Q: What does PW91 give for HfPtSi2 (space group #31) (ε_biax = -1.2% in the (001) plane)?
A: The DOS near EF (about ±0.2 eV) is 0.299 states/eV per atom.

Task: estimate the LDA result for Mn3Ga (space group #223) (remark: not the ground state; doubtful).
Answer: magnetic moment per atom 0.00 μB/atom
Experiment gives Mn3Ga (D022, I4/mmm) a saturation moment per atom of 0.26 μB.

Q: What does PBE give for MgZnAl4O8 (space group Cm) (-0.75% biaxial strain in the (001) plane)?
A: The electron band mass is 0.35 m₀.

Q: What does PBE+D3(BJ) give for NbBiCl (space group #156)?
A: The formation energy per atom is -0.49 eV/atom.

Q: What does PET-MAD-S 1.6 (machine-learned potential) give for HfZrN2 (space group Pmma) (-3.6% biaxial strain in the (010) plane, other dimensions held)?
A: The strain energy Es is 61.15 meV/atom and the average of the two in-plane principal stresses (tension taken as positive) is -25.44 GPa.

Task: estimate the PBEsol result for In3NPAs (space group #156).
Answer: D_calc 5.651 g/cm³, average nearest-neighbour interatomic distance 2.368 Å, lattice parameter a 3.981 Å, length of lattice vector c 9.941 Å and first-shell ⟨d⟩ at the In site 2.429 Å

Q: What does SevenNet-0 (machine-learned potential) give for RuAl2 (space group I4/mmm) (+1% uniaxial strain along [100]) (remark: without LO-TO splitting)?
A: The maximum zone-center phonon frequency (no LO-TO splitting) is 342 cm^-1.

Task: estimate the PBEsol result for In2AlGaO6 (space group #146).
Answer: computed E_gap 1.78 eV

Q: What does PBEsol give for HfTiO4 (space group Cmmm) (on the lattice of GeTiO4)?
A: The min. optical phonon freq. at Γ (imag. as negative) is -161.8 cm^-1.

Q: What does PBEsol give for HfTi3Si4 (space group #47) (ε_biax = +1% in the (010) plane) (remark: doubtful)?
A: The strain energy Es is 2.051 meV/atom.

Q: What does PBEsol give for MnIn2O4 (space group #227)?
A: The volume is 13.0 Å³/atom.

Q: What does PBE give for In3PSb2 (space group I-4m2)?
A: The min. optical phonon freq. at Γ (imag. as negative) is 35.22 cm^-1.

Task: estimate the rev-vdW-DF2 result for GaAl2B3N6 (space group #156).
Answer: computed E_gap 0.00 eV

Q: What does PBE give for BaSrHfZrO6 (space group P2/m) (at 4 GPa)?
A: The electron band mass is 0.52 m₀.

Task: estimate the r2SCAN result for Fe2SnSi (space group #187) (at 6 GPa).
Answer: magnetic moment per atom 0.90 μB/atom

Task: estimate the r2SCAN+rVV10 result for CoPd (space group #221) (cell parameters taken from CoFe).
Answer: bulk modulus B 341 GPa